First-principles data

1. Sb2Te3, Te primary knock-on atom (PKA), Bi2Te3-type, 3 Sb nearest neighbours, 140 atoms, 0 K, lattice fixed at r2SCAN+rVV10, PKA launched about 3° off [10-10], 64° away from a bonded neighbour, passing 1.8 Å from the Sb atom lying 4.9 Å ahead, one run with an 8.29 eV PKA: r²SCAN molecular dynamics t(E_pot,max) 210.4 fs, recoil atom displacement at peak potential energy 3.55 Å, shortest Sb-Sb interatomic distance in the supercell during the trajectory 3.78 Å, minimum Sb–Te distance reached in the cell 2.55 Å, shortest Te-Te interatomic distance in the supercell during the trajectory 2.60 Å
2. Se2W, W primary knock-on atom (PKA), 2H, PKA with 6 Se neighbours, 150 atoms, T = 0 K, r2SCAN+rVV10 lattice, ≈3° from one bond vector, heading into that neighbour, 3° from the closest bond vector, θ_c = 131°, passing 0.1 Å from the Se atom 2.5 Å ahead, one run with E_PKA = 17.2 eV: r²SCAN molecular dynamics t(E_pot,max) 111.9 fs, recoil atom displacement at peak potential energy 1.60 Å, shortest Se-Se interatomic distance in the supercell during the trajectory 2.12 Å, minimum Se–W distance reached in the cell 1.90 Å, shortest W-W interatomic distance in the supercell during the trajectory 2.49 Å
3. GaInO4Zn, O primary knock-on atom (PKA), layered, Ga/Zn-ordered structure, axes b < a < c, bonded to 3 In and 1 Zn, 182-atom cell at 0 K, kicked along [-0.74 1 -0.52], 51° from pointing at a bonded neighbour, on a line that passes 0.7 Å from the Ga atom 3.8 Å ahead, one trajectory after a recoil of 17.2 eV: r²SCAN molecular dynamics (remark: may be off, as a trajectory didn't conserve energy well) t(E_pot,max) 130.5 fs, recoil atom displacement at peak potential energy 2.52 Å, shortest Ga-Ga interatomic distance in the supercell during the trajectory 2.77 Å, minimum Ga–In distance reached in the cell 3.05 Å, minimum Ga–O distance reached in the cell 1.49 Å, minimum Ga–Zn distance reached in the cell 2.89 Å